DFT results

Within PBEsol+DMFT, substitutional tantalum on the iron site (Ta_{Fe}) in AlFe (No. 221) (1 out of 16) is found to have a largest lasting moment of a d shell in the paramagnet of 0.614 μB and a largest instantaneous moment of a d shell of 1.770 μB. The (110) face of Pd2TiSc (No. 123) (film 4.5 angstroms in thickness) was studied in HSE06, where its theoretical band gap equals 0.0 eV. The (100) face of GaZn2Hf2 (No. 65) (film 10.5 angstroms in thickness) was studied in PBEsol, where its density of states within about 0.2 eV of the Fermi level equals 0.815 states/eV per atom. Within r2SCAN, neutral antisite cadmium on the calcium sublattice (Cd_{Ca}) in CaH2CdO2Cl2 (No. 156) (32 atoms per supercell, pure elements as reference) is found to have a formation energy of 4.2 eV.